DFT results

Within LDA, OsCoSb4 (osmium cobalt antimonide) [P2/m] is found to have a min. internuclear distance of 2.492 angstrom. A 2D sheet of In3AlGa2S6 (indium aluminum gallium sulfide) was studied in PBEsol, where its ΔE_f equals -0.60 eV atom⁻¹. Within PBE+D3(BJ), the neutral Se self-interstitial in TiSSe [P3m1] (27-atom supercell) is found to have a greatest distance moved by any host atom of 0.414 angstrom. Within HSE06@PBE, Si substituting for Sb (3-fold site) in a sheet of Bi2Sb2SeTe2S3 (25% Si) is found to have a theoretical largest energy gap near the Fermi level of 0.507 eV, a theoretical ε(lowest unoccupied) − ε(highest occupied) of 0.507 eV, a total magnetization of the cell of 0.988 μ_B and a maximum local spin moment of 0.162 μ_B. Cs3Rb3Cl3I2Br [Cmm2] was studied in r2SCAN (remark: doubtful), where its orientationally averaged effective hole mass (harmonic average) equals 1.238 m₀. Within PET-OMat-S (machine-learned potential), a Bi atom occupying a Si lattice site in beta-Si3N4 (1 in every 12 substituted) is found to have a substitutional energy of 8.00 eV. Within HSE06@PBE, HfWO5 [Pmma] is found to have a theoretical band-gap energy of 1.85 eV. A neutral Zr vacancy defect (site 1 of 2) in ordered Hf0.25Zr0.5Ti0.25O2 [Pm] (24-atom supercell) was studied in PBE+rVV10L, where its total magnetization of the cell equals 3.999 μ_B and its maximum local spin moment equals 0.783 μ_B. Within PET-MAD-S 1.6+D3(BJ) (machine-learned potential), a 2D sheet of ZrSnS4 (zirconium tin sulfide) [P2/m] (1 monolayer) is found to have a ΔE_f of -1.13 eV atom⁻¹. Within PW91, the (100) face of beta-LiGaO2 (5.4 Å slab) is found to have a conduction band minimum below the vacuum level of 2.55 eV. RbZnH3 [Pm-3m] was studied in PBEsol, where its V/N equals 11.8 Å³ per atom. Bi7Si [Pm-3m] was studied in PET-OMat-S (machine-learned potential), where its V/N equals 33.3 Å³ per atom. The (100) surface of Cd3SeTe2 [I-4m2] (9.0 Å film) was studied in PBE+D3(BJ), where its ionization energy equals 5.31 eV. A Bi atom occupying a Ge lattice site (next to 4 Si) in ordered Sn0.125Si0.375Ge0.5 [Amm2] (biaxially strained by -2.4% in the (010) plane ({110} in cubic notation), 6.25% replaced by bismuth) was studied in AM05, where its theoretical ε(lowest unoccupied) − ε(highest occupied) equals 0.000 eV. A neutral H interstitial in L12 MnPt3 [Pm-3m] (32-atom cell, Mn-rich) was studied in PBE, where its E_f equals 0.46 eV. The (001) face of KF (potassium fluoride) [Fm-3m] (5.3 Å slab) was studied in PBEsol, where its E_surf equals 0.19 J/m². The (10-10) surface of LiCd [R-3m] (4.3 Å film) was studied in MACE-MPA-0 (machine-learned potential), where its E_surf equals 0.54 J/m². MnPdGe (manganese palladium germanide) [P-62m] was studied in LDA, where its density of states within about 0.2 eV of the Fermi energy equals 0.330 states/eV per atom, its electron spin polarization in an energy window around E_F equals -33.72 % and its maximum local spin moment equals 3.078 μ_B. The (110) face of AgI (silver iodide) [Fm-3m] (10.6 Å slab) was studied in PBEsol, where its E_surf equals 0.30 J/m². ordered LuAl0.5Ga0.5B4 [Amm2] was studied in r2SCAN, where its mean nearest-neighbour (NN) distance of gallium for a coordination number of 11 equals 2.375 angstrom. Within PBEsol, the (010) surface of Fe3Co2 [Fmmm] (4.0 Å film) is found to have a theoretical band-gap energy of 0.00 eV. Within PBEsol, Zn substituting for Tl in Li2MgTl [Fm-3m] (12.5% Zn) (remark: doubtful) is found to have a density of states within about 0.4 eV of the Fermi energy of 0.302 states/eV per atom. Within r2SCAN, a Sb atom occupying a Ge lattice site in a sheet of GeTe (doped with 12.5% antimony) is found to have a work function Φ of 3.63 eV. A 2D sheet of ordered SnS1.5Se0.5 [Pmc21] (2 ML) was studied in PBE+D3 (remark: doubtful), where its ionization energy equals 6.09 eV. The (11-20) face of ordered Sn0.25Si0.25Ge0.5 [R3m] (4.2 Å slab, dangling bonds saturated with H) was studied in PBE, where its slab thickness between the outermost non-H nuclei equals 2.171 angstrom and its d_min (non-H atoms only) equals 2.411 angstrom. Within PBE+D3, a 2D sheet of La2PI2 [P-3m1] (3 ML) is found to have a density of states within about 0.2 eV of the Fermi energy of 0.359 states/eV per atom. SeS [P4/mmm] was studied in PBEsol, where its density equals 4.819 g/cm^3, its avg. NN distance r_NN equals 2.643 angstrom, its mean nearest-neighbour (NN) distance of selenium for a coordination number of 6 equals 2.675 angstrom and its mean nearest-neighbour (NN) distance of sulfur for a coordination number of 6 equals 2.675 angstrom. Experimentally, SeS (phase not stated) has a density of 3.1 g/cm³. The (001) surface of rock-salt YSe [Fm-3m] (11.4 Å film) was studied in PBEsol, where its work function Φ equals 2.90 eV. A neutral B vacancy defect (site 3 of 3) in MoB2 (molybdenum boride) [P63/mmc] (48-atom supercell) was studied in PBE, where its average outward relaxation of the first-neighbor shell around the defect equals -0.067 angstrom and its greatest distance moved by any host atom equals 0.067 angstrom. The (11-20) face of ordered In0.5Ga0.5Te [R-3m] (6.3 Å slab) was studied in PBEsol, where its E_surf equals 0.40 J/m². The (11-20) face of CuPt-ordered InAs0.5Sb0.5 [R3m] (8.8 Å slab) was studied in PET-MAD-S 1.6 (machine-learned potential), where its E_surf equals 0.48 J/m². The (0001) face of D019 Ni3Sn (8.5 Å slab) was studied in PBE, where its work function Φ equals 4.73 eV.